First-principles data

Si (No. 227) (uniaxial strain ⊥ (100), zero transverse strain) was studied in r2SCAN (remark: on a k-mesh that may miss the band edges), where its theoretical band gap (at 33% tensile strain) equals 0.00 eV and its theoretical band gap (at 36% tensile strain) equals 0.00 eV.